Computed values

Compound & Space group & System & Theory & Result \\
\hline
cristobalite-like GeSe2 & I-42d & -2.4% uniaxial strain along [100], other dimensions held & GGA-PBEsol & avg. NN distance r_NN 2.373 Å; shortest Ge–neighbor distance in the first coordination shell 2.371 Å; largest Ge–ligand distance in the first coordination shell 2.376 Å \\
HfMoN & P3m1, #156 & using the HfMoC cell parameters & GGA-PBEsol & avg. NN distance r_NN 2.158 Å; mean distance between the nitrogen site and the 6 closest atoms 2.173 Å \\
HfSnSe10 & - & 2D sheet & LDA & avg. NN distance r_NN 2.520 Å; thickness between the outermost atoms 5.361 Å; lattice constant a 3.559 Å; cell parameter along the b axis 12.55 Å; mean distance between the tin site and the 8 closest atoms 2.850 Å \\
ScPbPI2 & P-6m2, #187 & using the YPbPI2 cell parameters & r²SCAN+rVV10 & avg. NN distance r_NN 3.018 Å; mean distance between the scandium site and the 3 closest atoms 2.603 Å \\